Task: estimate the r2SCAN+rVV10 result for NbSeS [No. 164].
Answer: 450 nm reflectance 38 %, 550 nm reflectance 32 %, 633 nm reflectance 31 % and 650 nm reflectance 31 %

Task: estimate the r2SCAN result for SnIn7Ba2 [No. 115].
Answer: 450 nm reflectance 64 %, 550 nm reflectance 59 %, 633 nm reflectance 59 % and 650 nm reflectance 59 %

Q: What does r2SCAN give for Al4Rh3 [No. 166]?
A: The 450 nm reflectance is 52 %, the 550 nm reflectance is 55 %, the 633 nm reflectance is 56 % and the 650 nm reflectance is 57 %.

Task: estimate the r2SCAN result for Zn2AgIr [No. 225].
Answer: 450 nm reflectance 53 %, 550 nm reflectance 63 %, 633 nm reflectance 65 % and 650 nm reflectance 64 %